Computed values

According to r²SCAN, Sc3PtZn3Si2 [No. 189] has an imaginary dielectric function ε_2 (interband only) at 3 eV of 15 and an imaginary dielectric function ε_2 (interband only) at 5 eV of 11.